Computed values

rhombohedral SrBiIn$_{2}$O$_{6}$ (space group R3) by r²SCAN => nearest neighbours (In–O) 2.13 Å, nearest neighbours (Bi–O) 2.24 Å, nearest neighbours (Sr–O) 2.45 Å